First-principles data

At the DFT-r2SCAN level, an O atom (bonded to 1 In and 3 Zn; 3.15 Å from the defect) at an O vacancy holding one H (charge +1; as H on metal; the missing O was bonded to 1 In and 3 Zn; nearest metals Zn at 1.9 Å, Zn at 1.9 Å, In at 2.4 Å, Zn at 2.8 Å and In at 3.0 Å) in amorphous indium-zinc oxide (1:2 In:Zn) (remark: not checked against measurements; a learned potential made the glass; includes a lasting rearrangement of the glass; without the cell's charged background, about 0.2 eV higher per unit of positive charge; with the core hole its sign may differ) shows an initial-state O 1s core-level shift (CLS) from the mean O binding energy in the defect-free film of 0.29 eV and an O 1s binding energy shift in the initial-state approximation, relative to the same atom without the defect of -0.11 eV.